Calculated properties

Within PBEsol+D3, ordered Ga<sub>0.5</sub>Al<sub>0.5</sub>N (C2/m) is found to have a theoretical band gap of 0.61 eV.
MoGeO<sub>4</sub> (P-42<sub>1</sub>m) was studied in vdW-DF-cx, where its net magnetic moment equals 0.25 μB/atom.
Within DFT (PBEsol), InB3N4 (R3m) is found to have a volume of 7.9 Å³/atom.
PtNb<sub>2</sub>S<sub>6</sub> (C2/m) was studied in MS1 (remark: doubtful: it includes the strain energy of another functional's geometry), where its formation energy equals -0.72 eV/atom.
K<sub>2</sub>HfHF<sub>5</sub> (Amm2) (at 16 GPa) was studied in r2SCAN meta-GGA, where its median energy of the optical transitions equals 13.55 eV.
Co<sub>3</sub>Ge<sub>2</sub>S<sub>2</sub> (R-3m) ([0001]–[1-100] shear strain: +2.25%) was studied in DFT (PBEsol), where its mean distance to the nearest neighbour equals 2.239 Å, its shortest distance from Co to its first shell of neighbours equals 2.121 Å and its longest distance from Co to its first shell of neighbours equals 2.134 Å.
Cu<sub>2</sub>Pd<sub>5</sub> (C2/m) was studied in DFT (PBEsol), where its density of states within about 0.2 eV of the Fermi level equals 1.234 states/eV per atom.
Within r2SCAN meta-GGA, PdCu8 (I4/mmm) is found to have a lattice constant a of 7.679 Å, a lattice constant c of 3.633 Å, a density of 9.530 g/cm³, a mean distance to the nearest neighbour of 2.512 Å, a shortest distance from Pd to its first shell of neighbours of 2.589 Å and a longest distance from Pd to its first shell of neighbours of 2.595 Å.
Nb<sub>2</sub>Pt (P4/nmm) was studied in HSE06 hybrid DFT (remark: doubtful: it includes the strain energy of another functional's geometry), where its formation energy equals -0.48 eV/atom.
Within SOGGA, Nb5Cr4 (I4/mmm) (remark: doubtful: it includes the strain energy of another functional's geometry) is found to have a formation energy of 0.09 eV/atom.
La2PbI2 (R-3m) (+0.5% biaxial strain in the (001) plane) was studied in r2SCAN+D3(BJ), where its theoretical smallest direct gap equals 0.706 eV.
C<sub>26</sub>H<sub>16</sub>S<sub>2</sub> (P2<sub>1</sub>/c) was studied in r2SCAN0, where its theoretical band gap equals 3.81 eV.
Within DFT-LDA, La2Te2HF (P-6m2) is found to have a bulk modulus of 77 GPa.
Au2AlGaSe4 (I222) was studied in PBEsol+D3, where its formation energy equals -0.38 eV/atom.
Within DFT (PBEsol), W5Co (Cmmm) (-0.75% uniaxial strain along [100]) is found to have a net magnetic moment of 0.26 μB/atom.
MnFe<sub>2</sub>B<sub>4</sub> (Immm) was studied in r2SCAN+rVV10 (remark: doubtful), where its orbital moment of the most magnetic element equals -0.008 μB.